Computed values

We ran r2SCAN+rVV10 with HSE06 band edges on I41/amd Sn(100) on Fdd2 Au2O3(100) (remark: this method failed a lab check: a barrier's change between two metals on one substrate) and found that its electron barrier is 0.737 eV and its hole barrier is 1.76 eV. We ran r2SCAN+rVV10 with HSE06 band edges on a Fm-3m iridium (110)/Fm-3m magnesium silicide (110) Schottky contact, coincidence cell 2 (remark: this method failed a lab check: a barrier's change between two metals on one substrate) and found that its electron barrier is 0.327 eV and its hole barrier is 0.210 eV. When calcium oxide (001) (rock salt type) covered by nickel monoaluminide (110) is calculated with r2SCAN+rVV10 with HSE06 band edges, the electron barrier is 2.18 eV. When Pnma NiSi(001) on P41212 MgAs4(100) is calculated with r2SCAN+rVV10 with HSE06 band edges (remark: this method failed a lab check: a barrier's change between two metals on one substrate), the electron barrier is 0.892 eV and the hole barrier is 0.510 eV.